First-principles data

Compound; Space group; Case; Functional; Remark; Result
Ti2Ge; P-62m; (10-10) surface, ending in Ti over Ge, Ti and Ti2Ge; DFT (r2SCAN); -; displacement of surface titanium atoms away from the middle of the slab -0.25 angstrom
monoclinic GaAlTe3; Cc; Te vacancy, site 4a at 0.4 0.08 0.65, in the growth that favours it most; r2SCAN+rVV10 with HSE06 band edges; further charges may be stable; "formation energy (charge +2, Fermi level at VBM) 1.83 eV; formation energy (charge +1, Fermi level at VBM) 2.30 eV; formation energy (charge 0, Fermi level at VBM) 1.40 eV; formation energy (charge -1, Fermi level at VBM) 2.76 eV; formation energy (charge -2, Fermi level at VBM) 4.34 eV"
cubic Mg6TiO8; Fm-3m; Al atom occupying a Ti lattice site; r2SCAN with HSE06 band edges; further charges may be stable; "no. of unpaired electrons for defect charge 0 1; no. of unpaired electrons for defect charge -1 0.00"
orthorhombic TbAgAs2; Pnma; (001) facet, outermost layer As, subsurface TbAgAs; DFT (r2SCAN); -; displacement of surface arsenic atoms away from the middle of the slab -0.34 angstrom
orthorhombic barium digermanide (BaGe2); Pnma; Ga atom occupying a Ge lattice site, site 4c at 0.42 0.25 0.59, in the growth that favours it most; r2SCAN with HSE06 band edges; -; defect formation energy with E_F halfway between the VBM and CBM 0.58 eV
tetragonal AgMg2GaS4; I-42m; F atom occupying a S lattice site, in the growth that favours it most; r2SCAN with HSE06 band edges; -; "formation energy (charge +1, Fermi level at VBM) 0.07 eV; formation energy (charge 0, Fermi level at VBM) 2.28 eV; formation energy (charge -1, Fermi level at VBM) 4.27 eV"
FeAs2; Pnnm; P on As's site; r2SCAN with HSE06 band edges; -; "no. of unpaired electrons for defect charge +1 1; no. of unpaired electrons for defect charge 0 0.00"
orthorhombic HfFeSi; Pnma; (100) facet, outermost layer Hf, subsurface Hf; DFT (r2SCAN); -; work function Φ 3.72 eV